Relaxed structures from a DFT study of these cases:
- an O vacancy with added H near the interface of HfO2 on GaN(0001)
- an O vacancy near the interface of HfO2 on GaN(0001)

They can include metastable forms and reference structures, such as a clean host or a free molecule. Learned potentials proposed many of the starting structures, and made any amorphous part.

A periodic cell (Ga75H5Hf36N75O72, charge -3), relaxed in r2SCAN:
263
Lattice="11.4785 0 0 -0.4415 11.47 0 0.3635 -0.1144 23.3649" pbc="T T T"
N 8.941 2.588 0.032
N 5.777 3.36 0.041
N 6.714 0.417 0.059
N 0.564 1.569 0.146
N 2.553 3.963 0.081
N 10.965 4.715 0.112
N 4.888 6.368 0.079
N 1.823 7.01 0.113
N 10.246 7.867 0.081
N 0.988 10.246 0.087
N 8.006 5.626 0.248
N 6.993 8.626 0.188
N 4.158 9.336 0.192
N 3.662 0.964 0.349
N 9.318 10.913 0.31
Ga 4.365 4.553 0.7
Ga 0.552 8.421 0.699
Ga 8.806 9.067 0.726
Ga 8.475 0.837 0.773
Ga 10.721 2.897 0.794
Ga 7.544 3.774 0.765
Ga 1.25 5.248 0.786
Ga 9.828 6.099 0.817
Ga 5.833 10.072 0.832
Ga 2.788 10.58 0.761
Ga 5.388 1.614 0.862
Ga 2.236 2.19 0.879
Ga 6.625 6.847 0.935
Ga 3.544 7.589 0.878
Ga -0.347 11.371 0.974
N 8.46 0.751 2.739
N 7.567 3.802 2.736
N 4.432 4.559 2.699
N 1.345 5.302 2.746
N 0.504 8.38 2.698
N 8.873 9.123 2.719
N 5.369 1.529 2.793
N 2.256 2.245 2.813
N 10.668 2.989 2.765
N 9.769 6.088 2.766
N 6.655 6.842 2.839
N 3.566 7.605 2.805
N 5.814 9.964 2.786
N 2.718 10.654 2.75
N -0.384 11.403 2.87
Ga 6.704 0.261 3.428
Ga 3.597 0.968 3.41
Ga 8.894 2.523 3.41
Ga 5.788 3.324 3.394
Ga 2.685 4.045 3.405
Ga 11.074 4.785 3.414
Ga 8.012 5.573 3.431
Ga 4.877 6.317 3.428
Ga 1.785 7.088 3.404
Ga 10.215 7.879 3.388
Ga 7.12 8.653 3.414
Ga 4.045 9.404 3.406
Ga 0.97 10.126 3.431
Ga 9.3 10.901 3.416
Ga 0.494 1.736 3.463
N 6.694 0.225 5.372
N 3.588 0.977 5.363
N 0.488 1.746 5.402
N 8.892 2.511 5.372
N 5.796 3.296 5.351
N 2.691 4.046 5.368
N 11.081 4.797 5.376
N 8.006 5.576 5.384
N 4.898 6.335 5.377
N 1.799 7.09 5.369
N 10.207 7.865 5.359
N 7.121 8.632 5.37
N 4.034 9.387 5.365
N 0.941 10.143 5.387
N 9.319 10.912 5.372
Ga 8.455 0.727 6.028
Ga 5.36 1.498 5.977
Ga 2.258 2.253 6.01
Ga 7.568 3.787 6.01
Ga 4.46 4.554 6.004
Ga 1.358 5.311 6.038
Ga 9.775 6.083 6.034
Ga 6.668 6.852 6.014
Ga 3.566 7.608 6.011
Ga 0.483 8.363 6.032
Ga 8.884 9.133 6.029
Ga 5.798 9.905 6.006
Ga 2.71 10.661 6.008
Ga 11.085 11.428 6.022
Ga 10.65 3.025 6.054
N 5.368 1.48 7.919
N 11.527 -0.02 7.981
N 8.458 0.712 7.983
N 2.253 2.253 7.96
N 10.657 3.026 8.017
N 7.575 3.78 7.964
N 4.467 4.553 7.951
N 1.348 5.307 8.011
N 9.769 6.077 8.001
N 6.658 6.86 7.979
N 3.555 7.606 7.979
N 0.472 8.364 7.995
N 8.881 9.138 7.99
N 5.788 9.897 7.957
N 2.703 10.664 7.958
Ga 5.795 3.258 8.547
Ga 6.68 0.204 8.592
Ga 3.602 0.992 8.56
Ga 8.9 2.493 8.638
Ga 2.704 4.032 8.584
Ga 7.989 5.578 8.595
Ga 4.887 6.338 8.607
Ga 1.794 7.09 8.645
Ga 7.114 8.648 8.639
Ga 4.029 9.39 8.601
Ga 0.926 10.166 8.58
Ga 0.5 1.756 8.679
Ga 11.064 4.796 8.723
Ga 10.182 7.86 8.665
Ga 9.342 10.911 8.651
N 6.69 0.18 10.539
N 3.641 0.996 10.486
N 5.795 3.24 10.477
N 2.748 4.021 10.524
N 7.958 5.577 10.548
N 0.927 10.169 10.518
N 8.885 2.467 10.593
N 4.865 6.342 10.581
N 1.773 7.079 10.642
N 10.167 7.867 10.632
N 7.104 8.667 10.598
N 4.02 9.395 10.56
N 9.366 10.909 10.619
N 0.549 1.75 10.651
N 11.052 4.806 10.723
Ga 7.545 3.762 11.041
Ga 4.51 4.515 11.139
Ga 6.654 6.884 11.139
Ga 0.452 8.424 11.148
Ga 2.698 10.703 11.079
Ga 8.44 0.667 11.156
Ga 5.397 1.474 11.179
Ga 2.36 2.258 11.187
Ga 1.414 5.213 11.218
Ga 3.545 7.636 11.201
Ga 11.567 -0.035 11.255
Ga 9.69 6.094 11.309
Ga 5.759 9.926 11.267
Ga 8.863 9.146 11.361
Ga 10.674 2.989 11.547
H 0.709 3.47 12.627
O 7.514 3.69 12.924
H 8.824 9.246 12.915
O 2.552 10.995 12.873
O 5.461 1.25 12.994
O 4.859 4.239 12.968
O 2.211 5.333 12.972
O 6.409 6.927 12.991
O 0.624 8.653 13.029
O 0.361 0.087 13.127
O 8.313 0.572 13.098
O 2.725 2.327 13.073
O 9.195 6.26 13.083
O 3.397 7.919 13.099
O 5.647 9.927 13.141
Hf 8.797 2.444 13.842
Hf 0.681 2.012 13.857
Hf 1.57 7.072 13.888
Hf 3.934 0.856 14.14
Hf 6.472 5.133 14.067
Hf 5.139 8.052 14.188
Hf 1.238 10.249 14.329
Hf 3.393 4.354 14.354
O 4.727 6.066 14.629
Hf 6.868 11.078 14.6
O 11.46 5.99 14.653
O 9.066 4.1 14.968
Hf 9.454 6.198 14.999
O 6.82 9.003 14.99
O 1.866 0.867 15.112
O 10.474 1.852 15.243
O 1.518 3.427 15.164
O 3.07 10.504 15.21
O 2.431 5.928 15.447
O 7.779 1.749 15.515
O 4.03 2.526 15.499
O 1.482 8.281 15.505
O 5.598 0.406 15.556
O 7.467 6.305 15.579
O 6.041 4.117 15.757
O 11.324 10.15 15.78
O 8.548 10.741 15.847
O 4.296 8.42 16.129
O 9.698 7.949 16.224
Hf 0.708 4.944 16.298
Hf 10.741 0.211 16.594
Hf 6.007 2.247 16.679
Hf 7.853 8.877 16.659
Hf 9.362 3.141 16.831
O 9.977 5.252 16.851
Hf 4.212 10.437 16.86
Hf 2.506 2.213 17.001
Hf 2.977 7.173 16.988
O 6.251 10.179 17.147
Hf -0.006 8.605 17.18
O 4.654 5.88 17.293
O 2.427 4.338 17.353
Hf 6.686 5.482 17.409
O 0.851 1.169 17.529
O 11.398 3.541 17.506
O 0.686 6.582 17.518
O 7.553 3.485 17.563
O 3.542 0.533 17.716
O 6.9 7.527 17.892
O 2.019 8.915 17.886
O 9.8 1.443 17.968
O 4.433 2.848 18.109
O 10.616 10.231 18.154
O 6.111 0.929 18.326
O 8.198 9.592 18.671
Hf 3.83 4.755 18.775
Hf 10.396 5.672 18.83
O 8.42 5.833 18.799
O 4.42 9.854 18.847
O 3.064 6.74 19.047
Hf 11.526 2.268 19.149
O 10.42 7.702 19.101
O 5.869 4.879 19.241
Hf 6.382 10.587 19.169
O 2.105 2.714 19.295
Hf 4.33 1.187 19.606
O 10.109 3.763 19.59
Hf 7.912 7.611 19.709
Hf 2.849 8.944 19.72
Hf 9.652 10.495 19.926
O 11.402 0.58 20.279
O 8.366 0.195 20.416
O 6.429 8.932 20.433
O 2.346 10.724 20.377
O 5.716 0.091 20.733
O 5.56 2.534 20.671
O 1.347 5.129 20.709
O 1.34 7.9 20.83
O 3.886 4.709 20.927
O 10.059 5.928 21.04
O 9.036 8.768 20.999
O 3.993 7.925 21.11
O 7.939 3.457 21.235
Hf 6.152 4.44 21.159
O 6.902 6.474 21.16
O 11.168 9.885 21.221
O 2.962 1.509 21.306
O 11.662 2.853 21.263
Hf 10.835 7.851 21.303
Hf 2.125 3.356 21.413
Hf 2.627 6.442 21.412
Hf 7.099 1.372 21.496
Hf 1.431 -0.033 21.615
Hf 9.997 3.944 21.643
Hf 5.771 8.031 22.065
H 8.268 5.754 22.622
H 3.988 0.949 22.695
H 9.774 10.797 22.662

A periodic cell (Ga75H5Hf36N75O72, charge -2, net moment 1 μB), relaxed in r2SCAN:
263
Lattice="11.4785 0 0 -0.4415 11.47 0 0.3635 -0.1144 23.3649" pbc="T T T"
N 6.713 0.413 0.069
N 8.94 2.589 0.051
N 5.777 3.36 0.058
N 2.557 3.965 0.091
N 10.969 4.716 0.126
N 4.889 6.368 0.092
N 1.826 7.014 0.121
N 10.245 7.866 0.087
N 0.988 10.245 0.096
N 0.563 1.573 0.16
N 6.992 8.626 0.196
N 4.158 9.336 0.2
N 8.005 5.627 0.258
N 9.32 10.914 0.316
N 3.661 0.965 0.355
Ga 4.366 4.553 0.706
Ga 0.551 8.421 0.699
Ga 8.807 9.067 0.725
Ga 8.475 0.836 0.778
Ga 10.722 2.899 0.801
Ga 7.543 3.775 0.771
Ga 1.254 5.25 0.79
Ga 9.829 6.099 0.82
Ga 5.832 10.07 0.837
Ga 2.788 10.582 0.762
Ga 5.387 1.613 0.866
Ga 2.237 2.192 0.884
Ga 6.624 6.848 0.938
Ga 3.547 7.591 0.879
Ga -0.345 11.373 0.978
N 8.46 0.75 2.745
N 7.567 3.802 2.743
N 4.433 4.559 2.707
N 0.505 8.38 2.702
N 8.874 9.123 2.722
N 5.369 1.528 2.798
N 2.258 2.245 2.82
N 10.669 2.989 2.773
N 1.347 5.303 2.752
N 9.77 6.088 2.772
N 6.655 6.842 2.842
N 3.567 7.606 2.808
N 5.815 9.964 2.791
N 2.719 10.654 2.754
N -0.383 11.403 2.875
Ga 6.704 0.261 3.43
Ga 3.597 0.968 3.411
Ga 8.895 2.523 3.411
Ga 5.788 3.324 3.396
Ga 2.686 4.045 3.408
Ga 11.076 4.786 3.415
Ga 8.013 5.574 3.432
Ga 4.877 6.318 3.429
Ga 1.786 7.088 3.404
Ga 10.216 7.879 3.388
Ga 7.121 8.652 3.413
Ga 4.046 9.404 3.406
Ga 0.971 10.126 3.432
Ga 9.301 10.901 3.417
Ga 0.494 1.737 3.465
N 6.694 0.225 5.372
N 3.588 0.977 5.363
N 0.487 1.746 5.402
N 8.892 2.512 5.372
N 5.795 3.297 5.351
N 2.691 4.047 5.369
N 11.081 4.798 5.377
N 8.005 5.577 5.384
N 4.898 6.336 5.377
N 1.799 7.09 5.369
N 10.207 7.866 5.359
N 7.122 8.632 5.369
N 4.034 9.387 5.365
N 0.941 10.144 5.387
N 9.318 10.912 5.372
Ga 8.455 0.727 6.027
Ga 5.36 1.498 5.977
Ga 2.258 2.253 6.009
Ga 7.568 3.787 6.009
Ga 4.46 4.554 6.003
Ga 1.358 5.311 6.037
Ga 9.775 6.084 6.032
Ga 6.668 6.853 6.013
Ga 3.566 7.609 6.01
Ga 0.484 8.363 6.031
Ga 8.884 9.133 6.028
Ga 5.798 9.905 6.004
Ga 2.711 10.661 6.007
Ga 11.086 11.428 6.02
Ga 10.65 3.025 6.053
N 5.369 1.479 7.916
N 4.468 4.553 7.948
N 11.527 -0.021 7.975
N 8.459 0.711 7.978
N 2.254 2.253 7.956
N 10.658 3.027 8.013
N 7.576 3.779 7.96
N 1.35 5.306 8.007
N 9.769 6.077 7.997
N 6.659 6.859 7.974
N 3.555 7.605 7.975
N 0.474 8.363 7.99
N 8.882 9.137 7.985
N 5.789 9.896 7.953
N 2.705 10.664 7.955
Ga 5.795 3.258 8.546
Ga 6.681 0.204 8.589
Ga 3.603 0.991 8.559
Ga 8.901 2.492 8.634
Ga 2.705 4.031 8.581
Ga 7.989 5.578 8.591
Ga 4.888 6.337 8.605
Ga 1.795 7.089 8.643
Ga 7.115 8.648 8.637
Ga 4.03 9.39 8.599
Ga 0.927 10.166 8.577
Ga 9.343 10.911 8.648
Ga 0.5 1.755 8.675
Ga 11.064 4.797 8.72
Ga 10.183 7.86 8.661
N 6.691 0.18 10.533
N 3.642 0.996 10.482
N 5.794 3.24 10.473
N 2.748 4.021 10.518
N 7.957 5.576 10.541
N 0.928 10.17 10.512
N 0.549 1.75 10.641
N 8.884 2.468 10.585
N 4.864 6.342 10.576
N 1.773 7.078 10.634
N 10.169 7.868 10.623
N 7.105 8.666 10.591
N 4.02 9.393 10.554
N 9.366 10.909 10.612
N 11.053 4.808 10.715
Ga 7.544 3.761 11.039
Ga 4.51 4.515 11.136
Ga 6.654 6.884 11.138
Ga 0.453 8.426 11.143
Ga 2.699 10.702 11.077
Ga 8.441 0.668 11.152
Ga 5.397 1.474 11.178
Ga 2.359 2.257 11.185
Ga 1.415 5.211 11.214
Ga 3.544 7.635 11.2
Ga 11.568 -0.034 11.251
Ga 9.689 6.094 11.301
Ga 5.76 9.926 11.263
Ga 8.864 9.146 11.357
Ga 10.674 2.988 11.544
H 0.713 3.468 12.614
O 7.512 3.69 12.918
H 8.83 9.242 12.909
O 2.553 10.993 12.869
O 5.464 1.245 12.991
O 4.854 4.238 12.961
O 2.204 5.338 12.966
O 6.409 6.924 12.987
O 0.623 8.648 13.021
O 0.362 0.092 13.119
O 8.313 0.575 13.089
O 2.724 2.328 13.068
O 9.205 6.263 13.073
O 3.398 7.917 13.092
O 5.648 9.923 13.132
Hf 8.792 2.446 13.84
Hf 0.683 2.014 13.858
Hf 1.568 7.075 13.892
Hf 3.936 0.854 14.137
Hf 6.468 5.129 14.066
Hf 5.14 8.051 14.186
Hf 3.389 4.355 14.349
Hf 1.237 10.251 14.325
O 4.724 6.063 14.625
Hf 6.867 11.081 14.593
O 11.46 5.993 14.651
O 9.066 4.103 14.961
Hf 9.45 6.204 14.992
O 6.818 9.009 14.987
O 1.869 0.868 15.105
O 10.475 1.858 15.241
O 1.514 3.429 15.164
O 3.07 10.503 15.206
O 2.43 5.929 15.447
O 7.777 1.749 15.506
O 4.031 2.527 15.492
O 1.48 8.287 15.502
O 5.598 0.403 15.555
O 7.463 6.306 15.571
O 6.04 4.115 15.757
O 11.325 10.158 15.779
O 8.546 10.747 15.845
O 4.294 8.416 16.125
O 9.699 7.955 16.218
Hf 0.706 4.949 16.299
Hf 10.738 0.215 16.595
Hf 6.008 2.244 16.679
Hf 7.853 8.883 16.656
Hf 9.362 3.147 16.827
O 9.964 5.263 16.845
Hf 4.209 10.432 16.859
Hf 2.515 2.214 16.996
Hf 2.978 7.169 16.991
O 6.248 10.176 17.15
Hf -0.006 8.608 17.173
O 4.654 5.879 17.297
O 2.424 4.336 17.353
Hf 6.687 5.482 17.406
O 0.849 1.192 17.523
O 11.382 3.572 17.532
O 0.686 6.587 17.515
O 7.553 3.482 17.559
O 3.541 0.531 17.717
O 6.91 7.524 17.89
O 2.025 8.914 17.885
O 9.802 1.45 17.967
O 4.431 2.844 18.107
O 10.619 10.232 18.155
O 6.112 0.93 18.332
O 8.2 9.593 18.671
Hf 3.828 4.75 18.777
Hf 10.391 5.657 18.829
O 8.415 5.819 18.809
O 4.42 9.854 18.85
O 3.06 6.735 19.053
O 10.406 7.689 19.108
Hf 11.526 2.272 19.153
O 5.869 4.87 19.239
Hf 6.382 10.586 19.167
O 2.108 2.727 19.309
Hf 4.33 1.18 19.607
O 10.101 3.755 19.608
Hf 7.92 7.609 19.705
Hf 2.85 8.942 19.719
Hf 9.654 10.496 19.927
O 11.407 0.58 20.278
O 8.367 0.195 20.42
O 6.434 8.931 20.434
O 2.343 10.722 20.375
O 5.715 0.086 20.737
O 5.556 2.529 20.678
O 1.341 5.129 20.726
O 1.34 7.902 20.836
O 3.888 4.711 20.933
O 9.035 8.769 21.002
O 10.057 5.922 21.053
O 3.996 7.923 21.115
O 7.937 3.448 21.247
Hf 6.152 4.434 21.151
O 6.899 6.474 21.163
O 11.166 9.884 21.226
O 2.961 1.503 21.315
O 11.662 2.849 21.274
Hf 10.831 7.848 21.3
Hf 2.124 3.352 21.415
Hf 2.625 6.442 21.414
Hf 7.096 1.363 21.498
Hf 1.432 -0.035 21.613
Hf 9.995 3.942 21.649
Hf 5.777 8.027 22.058
H 8.268 5.752 22.631
H 3.983 0.952 22.701
H 9.779 10.797 22.669

A periodic cell (Ga75H5Hf36N75O72, charge -1), relaxed in r2SCAN:
263
Lattice="11.4785 0 0 -0.4415 11.47 0 0.3635 -0.1144 23.3649" pbc="T T T"
N 6.713 0.408 0.08
N 8.938 2.588 0.069
N 5.776 3.357 0.074
N 2.561 3.965 0.102
N 10.971 4.716 0.139
N 4.889 6.366 0.106
N 1.829 7.016 0.129
N 10.243 7.866 0.094
N 0.988 10.243 0.106
N 0.561 1.575 0.174
N 6.992 8.625 0.205
N 4.157 9.335 0.209
N 8.003 5.628 0.269
N 9.321 10.914 0.324
N 3.66 0.965 0.361
Ga 4.367 4.552 0.712
Ga 0.55 8.419 0.7
Ga 8.809 9.067 0.725
Ga 8.476 0.833 0.783
Ga 10.721 2.9 0.807
Ga 7.543 3.776 0.776
Ga 1.257 5.251 0.793
Ga 9.83 6.099 0.824
Ga 5.831 10.067 0.842
Ga 2.788 10.582 0.764
Ga 5.386 1.61 0.871
Ga 2.238 2.193 0.888
Ga 6.621 6.848 0.941
Ga 3.55 7.592 0.88
Ga -0.344 11.372 0.983
N 4.434 4.559 2.716
N 0.506 8.378 2.707
N 8.875 9.121 2.725
N 8.461 0.748 2.751
N 5.369 1.526 2.804
N 2.259 2.244 2.825
N 10.669 2.989 2.78
N 7.568 3.802 2.751
N 1.348 5.303 2.758
N 9.77 6.088 2.778
N 6.655 6.84 2.846
N 3.568 7.605 2.811
N 5.816 9.962 2.797
N 2.719 10.653 2.759
N -0.383 11.401 2.88
Ga 6.704 0.26 3.432
Ga 3.597 0.966 3.412
Ga 8.895 2.522 3.413
Ga 5.788 3.322 3.397
Ga 2.685 4.044 3.41
Ga 11.077 4.786 3.416
Ga 8.013 5.573 3.433
Ga 4.877 6.318 3.43
Ga 1.787 7.088 3.404
Ga 10.217 7.879 3.389
Ga 7.122 8.651 3.413
Ga 4.046 9.403 3.406
Ga 0.971 10.125 3.432
Ga 9.302 10.899 3.417
Ga 0.495 1.735 3.465
N 6.693 0.225 5.373
N 3.588 0.977 5.363
N 0.487 1.746 5.402
N 8.892 2.512 5.373
N 5.794 3.296 5.352
N 2.69 4.047 5.371
N 11.081 4.798 5.377
N 8.005 5.577 5.384
N 4.897 6.336 5.376
N 1.8 7.089 5.369
N 10.207 7.865 5.359
N 7.122 8.632 5.368
N 4.034 9.386 5.364
N 0.941 10.143 5.387
N 9.318 10.912 5.371
Ga 8.455 0.726 6.026
Ga 5.36 1.497 5.976
Ga 2.258 2.252 6.008
Ga 7.567 3.786 6.008
Ga 4.46 4.554 6.003
Ga 1.358 5.311 6.036
Ga 9.774 6.083 6.03
Ga 6.667 6.853 6.012
Ga 3.566 7.608 6.01
Ga 0.485 8.363 6.03
Ga 8.884 9.133 6.027
Ga 5.798 9.905 6.003
Ga 2.711 10.661 6.006
Ga 11.086 11.427 6.017
Ga 10.65 3.025 6.052
N 5.369 1.479 7.912
N 4.47 4.552 7.945
N 5.79 9.895 7.949
N 11.528 -0.023 7.969
N 8.46 0.71 7.973
N 2.256 2.252 7.951
N 10.658 3.026 8.009
N 7.576 3.778 7.955
N 1.351 5.305 8.002
N 9.769 6.076 7.992
N 6.659 6.858 7.97
N 3.556 7.603 7.971
N 0.476 8.362 7.986
N 8.883 9.135 7.98
N 2.706 10.662 7.95
Ga 5.795 3.256 8.545
Ga 6.681 0.203 8.587
Ga 3.604 0.991 8.558
Ga 8.901 2.491 8.632
Ga 2.707 4.029 8.579
Ga 7.989 5.577 8.589
Ga 4.888 6.336 8.604
Ga 1.795 7.088 8.641
Ga 7.115 8.646 8.634
Ga 4.03 9.389 8.597
Ga 0.928 10.166 8.575
Ga 9.344 10.909 8.645
Ga 0.501 1.753 8.67
Ga 11.065 4.796 8.717
Ga 10.184 7.859 8.658
N 6.691 0.18 10.527
N 3.642 0.996 10.478
N 5.794 3.239 10.469
N 2.748 4.02 10.512
N 7.956 5.576 10.534
N 4.02 9.391 10.548
N 0.929 10.17 10.506
N 0.549 1.749 10.63
N 8.884 2.469 10.576
N 4.864 6.341 10.57
N 1.773 7.077 10.625
N 10.171 7.867 10.614
N 7.105 8.664 10.584
N 9.367 10.908 10.604
N 11.054 4.81 10.706
Ga 7.544 3.761 11.037
Ga 8.442 0.668 11.148
Ga 4.509 4.513 11.134
Ga 6.654 6.883 11.137
Ga 0.454 8.427 11.138
Ga 2.7 10.702 11.075
Ga 11.569 -0.033 11.246
Ga 5.398 1.473 11.177
Ga 2.358 2.256 11.183
Ga 1.416 5.209 11.211
Ga 3.543 7.633 11.199
Ga 9.689 6.094 11.294
Ga 5.76 9.925 11.258
Ga 8.865 9.145 11.352
Ga 10.675 2.987 11.54
H 0.723 3.462 12.595
O 7.512 3.691 12.913
H 8.832 9.24 12.902
O 2.554 10.992 12.864
O 5.47 1.24 12.988
O 4.851 4.238 12.956
O 2.198 5.343 12.959
O 6.409 6.921 12.982
O 0.623 8.645 13.013
O 0.365 0.097 13.111
O 8.317 0.578 13.078
O 2.725 2.328 13.063
O 9.213 6.268 13.064
O 3.4 7.916 13.086
O 5.65 9.919 13.123
Hf 8.791 2.449 13.84
Hf 0.684 2.018 13.857
Hf 1.568 7.079 13.895
Hf 3.937 0.853 14.135
Hf 6.466 5.126 14.066
Hf 5.141 8.049 14.184
Hf 3.386 4.356 14.345
Hf 1.237 10.254 14.322
O 11.459 5.997 14.649
O 4.723 6.061 14.621
Hf 6.864 11.086 14.584
O 9.067 4.107 14.955
Hf 9.448 6.211 14.987
O 6.814 9.016 14.986
O 1.872 0.871 15.099
O 10.475 1.863 15.239
O 1.509 3.434 15.16
O 3.069 10.504 15.202
O 2.43 5.933 15.446
O 7.773 1.749 15.497
O 4.031 2.528 15.485
O 1.477 8.295 15.498
O 5.597 0.4 15.556
O 7.459 6.307 15.563
O 6.038 4.115 15.757
O 11.325 10.167 15.776
O 8.542 10.755 15.843
O 4.292 8.412 16.122
O 9.699 7.961 16.214
Hf 0.704 4.955 16.298
Hf 10.734 0.22 16.597
Hf 6.01 2.243 16.679
Hf 7.853 8.891 16.654
Hf 9.363 3.155 16.823
O 9.956 5.273 16.84
Hf 4.205 10.426 16.859
Hf 2.522 2.213 16.989
Hf 2.978 7.167 16.995
Hf -0.005 8.614 17.165
O 6.243 10.173 17.155
O 2.425 4.333 17.348
O 4.653 5.879 17.302
Hf 6.687 5.483 17.403
O 0.847 1.21 17.518
O 11.372 3.596 17.55
O 0.687 6.594 17.511
O 7.555 3.482 17.554
O 3.54 0.529 17.717
O 6.917 7.523 17.887
O 2.031 8.915 17.884
O 9.804 1.459 17.966
O 4.431 2.841 18.105
O 10.621 10.233 18.154
O 6.114 0.933 18.338
O 8.202 9.594 18.672
Hf 3.825 4.745 18.777
Hf 10.386 5.649 18.827
O 8.411 5.811 18.816
O 4.419 9.859 18.855
O 3.054 6.729 19.062
O 10.396 7.68 19.117
Hf 11.528 2.277 19.155
O 5.869 4.863 19.237
Hf 6.383 10.586 19.167
O 2.11 2.744 19.321
Hf 4.332 1.175 19.607
O 10.098 3.752 19.621
Hf 7.926 7.608 19.701
Hf 2.851 8.942 19.719
Hf 9.654 10.497 19.928
O 11.413 0.579 20.274
O 8.37 0.197 20.425
O 6.438 8.932 20.436
O 2.34 10.72 20.377
O 5.716 0.083 20.742
O 5.555 2.526 20.685
O 1.33 5.132 20.746
O 1.338 7.907 20.843
O 3.889 4.714 20.937
O 9.033 8.771 21.006
Hf 6.152 4.431 21.142
O 10.051 5.92 21.067
O 3.999 7.922 21.12
O 6.896 6.473 21.167
O 11.161 9.886 21.237
O 2.958 1.499 21.321
O 11.663 2.845 21.284
O 7.936 3.444 21.26
Hf 10.827 7.847 21.298
Hf 2.123 3.351 21.415
Hf 2.621 6.444 21.412
Hf 7.095 1.358 21.502
Hf 1.43 -0.035 21.613
Hf 9.995 3.943 21.652
Hf 5.782 8.025 22.051
H 8.268 5.749 22.642
H 3.981 0.953 22.707
H 9.783 10.795 22.676
